Calculated properties

[LDA] SrBa2PbTe4 [P2/m]: hole mass (harmonic mean over directions) = 0.533 m_e
[r2SCAN] Mn3CuAl4 [P4/mmm], neutral manganese monovacancy (V_Mn) (site 2 of 2), 32-atom supercell: density of states within about 0.4 eV of the Fermi level = 0.418 states/eV per atom, spin polarisation near the Fermi level = -19.69 %, net spin moment of the cell = 30.27 μB, largest spin moment on one atom = 3.147 μB
[PBEsol] Y5InTe4, film, in (001) orientation,, thickness ≈ 9 Å, indices referred to the ordered cell, Ga substituted for the outermost In: mean distance to the nearest neighbour = 2.945 Å, height between the outermost atoms = 6.416 Å, distance from a replaced site to the nearest atom of the rest of the film = 2.856 Å
[PBEsol] CoNi2Al2, (10-11) film, about 9 Å thick (on the ordered crystal's own axes), with Si for the outermost Al: work function = 4.68 eV
[HSE06] W3MoSe4Te4 [P-6m2], neutral selenium-on-molybdenum antisite defect (Se_Mo), 48 atoms per supercell, pure elements as reference (remark: doubtful: it includes the strain energy of another functional's geometry): defect formation energy = 5.00 eV
[rev-vdW-DF2] Ge2BiSb3Te8 [Cm]: energy of formation = -0.12 eV per atom
[PET-OMat-S (machine-learned potential)] Ca2Pd2Au3 (100) surface [C2/m], 13.4 Å thick layer: surface energy = 0.76 J/m²
[r2SCAN] Sc3GeN [P4/mbm]: energy of formation = -1.32 eV per atom